Computed values

1. a-SiO2 with an OH site density of 4.1 sites/nm², reaction O-H* + HfCl4 → O-HfCl3* + HCl at a full inhibitor layer of butyltrihydroxysilane (bound by Si(nBu)(OH)3 + H* → SiC4H11O2* + H2O; 2.8 per nm²), less one molecule per cell,, 1.45 nm² surface unit cell, gas-phase pressure of 10 Pa: transition-state theory on HSE06-D3(BJ)//r2SCAN+rVV10 (remark: not checked against measurements; one patch of a glass that a learned potential made; the slab has a lower form; the top may be a constrained point on the way into the layer; with estimated vibrations) log10 of the net rate per site in s⁻¹, ignoring competing reactions (150 °C) 4.1, log10 of the net rate per site in s⁻¹, ignoring competing reactions (250 °C) 4.1, log10 of the net rate per site in s⁻¹, ignoring competing reactions (350 °C) 4.1
2. amorphous Si3N4 surface with 4.3 NH2 nm⁻² and 4.3 NH nm⁻², reaction [C6H4N3]* + Mo(CO)6 → [C6H4N3]Mo(CO)5* + CO at a full inhibitor layer of benzotriazole (bound by benzotriazole + NH2* → C6H4N3* + NH3; 3.4 per nm²), 1.16 nm² surface unit cell, gas-phase pressure of 10 Pa: transition-state theory on HSE06-D3(BJ)//r2SCAN+rVV10 (remark: not checked against measurements; its edge-sharing tetrahedra may be unusually reactive; one patch of a glass that a learned potential made; other bonds change too; the slab has a lower form; with estimated vibrations) log10 of the net rate per site in s⁻¹, ignoring competing reactions (150 °C) -14.3, log10 of the net rate per site in s⁻¹, ignoring competing reactions (250 °C) -11.6, log10 of the net rate per site in s⁻¹, ignoring competing reactions (350 °C) -9.8
3. clean Ru(0001), reaction HfCl4 → HfCl3* + Cl* at a full inhibitor layer of 1-hexyne (bound by BuCCH → C6H9* + ½ H2; 6.3 per nm²), less one molecule per cell,, 1.57 nm² surface unit cell, gas-phase pressure of 10 Pa: transition-state theory on rev-vdW-DF2//r2SCAN+rVV10 (remark: not checked against measurements; from a constrained structure, not a true saddle; the product can fall back, so it assumes a further step that takes 1 s; the top may be a constrained point on the way into the layer; with estimated vibrations) log10 of the net rate per site in s⁻¹, ignoring competing reactions (150 °C) -26.7, log10 of the net rate per site in s⁻¹, ignoring competing reactions (250 °C) -24.1, log10 of the net rate per site in s⁻¹, ignoring competing reactions (350 °C) -22.3
4. amorphous Al2O3 with 7.2 OH per nm², reaction O-H* + MoO2Cl2 → O-MoO2Cl* + HCl at a full inhibitor layer of hexamethyldisilazane (bound by SiMe3(NHSiMe3) + H* → SiC3H9* + SiC3H11N; 2.7 per nm²), less one molecule per cell,, 1.11 nm² cell, gas at 10 Pa: transition-state theory on r2SCAN+rVV10 (remark: not checked against measurements; one patch of a glass that a learned potential made; the slab has a lower form; with estimated vibrations) log10 of the net rate per site in s⁻¹, ignoring competing reactions (250 °C) 0.2, log10 of the net rate per site in s⁻¹, ignoring competing reactions (400 °C) 0.0, log10 of the net rate per site in s⁻¹, ignoring competing reactions (550 °C) -0.1